Calculated properties

| Formula | Symmetry | Case | Method | Remark | Result |
|---|---|---|---|---|---|
| TaMnRuGa | F-43m | (110) surface, 4.3 Å film | PBEsol+SOC | - | density of states N(E) averaged over approximately EF ± 0.2 eV 0.840 states/eV per atom; maximum atom-resolved spin moment 2.545 μB; maximum on-site orbital magnetic moment (absolute value) 0.035 μB |
| Hf4C2SiGe | P-6m2 | - | PBEsol | - | density of states N(E) averaged over approximately EF ± 0.2 eV 0.315 states/eV per atom; GH 108.9 GPa; Young's modulus (Voigt–Reuss–Hill average) 269.1 GPa; C11 295.9 GPa; C12 85.37 GPa; C13 116.0 GPa |
| rhombohedral Y2Pd6B | #166 | - | r2SCAN+SOC | - | density of states N(E) averaged over approximately EF ± 0.2 eV 0.391 states/eV per atom |
| Ba4PtAg2 | C2/m | (110) surface, 9.0 Å film | optB88-vdW | - | density of states N(E) averaged over approximately EF ± 0.2 eV 0.720 states/eV per atom |
| TiAg | - | (101) film, about 14 Å thick, with Au for the outermost Ag | PBEsol | - | density of states N(E) averaged over approximately EF ± 0.2 eV 0.757 states/eV per atom |
| tetragonal Co4CuAl5 | #123 | - | PBEsol | - | density of states N(E) averaged over approximately EF ± 0.2 eV 0.420 states/eV per atom; GH 111.5 GPa; Young's modulus (Voigt–Reuss–Hill average) 276.8 GPa; C11 296.0 GPa; C12 120.3 GPa; C13 128.1 GPa |
| orthorhombic Hf2ZrTiN2 | #38 | (010) facet, 11.2 Å thick film | r2SCAN+SOC | - | density of states N(E) averaged over approximately EF ± 0.2 eV 0.719 states/eV per atom |
| NbPt6Ni2 | C2/m | (100) surface, 11.0 Å film | WC | - | density of states N(E) averaged over approximately EF ± 0.2 eV 0.944 states/eV per atom |
| trigonal Nb3CrAl2C2 | #156 | (11-20) facet, 6.1 Å thick film | HSE06 | - | density of states N(E) averaged over approximately EF ± 0.2 eV 0.364 states/eV per atom; spin polarization near EF -16.64 %; maximum atom-resolved spin moment 2.587 μB |
| trigonal Ru2Ir | #164 | (10-10) facet, 9.4 Å thick film | vdW-DF-cx | - | density of states N(E) averaged over approximately EF ± 0.2 eV 1.378 states/eV per atom |
| monoclinic Ca3Au4Ge2 | #12 | (110) facet, 8.2 Å thick film | r2SCAN | - | density of states N(E) averaged over approximately EF ± 0.2 eV 0.362 states/eV per atom |
| tetragonal Hf2RuZn | #123 | (110) facet, 9.1 Å thick film | r2SCAN+SOC | doubtful | density of states N(E) averaged over approximately EF ± 0.2 eV 0.556 states/eV per atom |
| rhombohedral Ti2Te2P | #166 | - | r2SCAN+rVV10 | - | density of states N(E) averaged over approximately EF ± 0.2 eV 0.406 states/eV per atom |
| Pd6Al5 | Immm | (001) surface, 12.9 Å film | HISS | - | density of states N(E) averaged over approximately EF ± 0.2 eV 0.298 states/eV per atom |
| tetragonal VHfTaC3 | #107 | (100) facet, 7.8 Å thick film | HSE06 | - | density of states N(E) averaged over approximately EF ± 0.2 eV 0.254 states/eV per atom |
| tetragonal LaCu2GaGe | #129 | - | r2SCAN | - | density of states N(E) averaged over approximately EF ± 0.2 eV 0.400 states/eV per atom |